Simulation summary

product complex of the gas-phase reaction Si(CH3)3(NHSi(CH3)3) + Si(OH)(NH2)3 → Si(CH3)3(OSi(NH2)3) + Si(CH3)3(NH2), singlet; second reactant: a molecular model of a silanol on nitride; surface modeled: silicon nitride by ωB97X-D3(BJ) -> silicon–nitrogen distance for the bond that the reaction cleaves 4.15 Å, Si-N MBO (bond broken on reaction) 0.00, hydrogen–oxygen distance for the bond that the reaction cleaves 2.18 Å, H-O MBO (bond broken on reaction) 0.03, r_Si–O (bond formed during the reaction) 1.65 Å, MBO(Si–O) for the bond formed during the reaction 1.06
Si(OH)<sub>3</sub>-N(CH<sub>3</sub>)<sub>2</sub> cluster model of SiCN at the second transition state of Si–N bond hydrolysis by liquid water, 3 further explicit waters, in pure water, associative path; at this point: Si-N breaks and H transfer by B3LYP-D4/C-PCM -> Si–N(leaving group) distance 2.573 Å, abs(ν<sub>imag</sub>) 54 cm-1
the third transition state in the aqueous cleavage of the Si-N bond of Si(NH2)F2-NHSiH3 (a cluster model of silicon nitride) by OH⁻, 3 further explicit waters, etchant at 1 mol/L, associative path; at this point: Si-N breaks and H transfer by B3LYP-D4/C-PCM -> Si–N(leaving group) distance 2.142 Å, abs(ν<sub>imag</sub>) 552 cm-1
second transition state in the aqueous cleavage of the Si-N bond of SiF2-NH in the ring SiF2NH(SiH2NH)2 (a cluster model of silicon nitride) by acid hydrolysis with H3O⁺, 3 further explicit waters, etchant at 1 mol/L, associative path; at this point: H transfer by B3LYP-D4/C-PCM -> Si–N(leaving group) distance 1.746 Å, abs(ν<sub>imag</sub>) 439 cm-1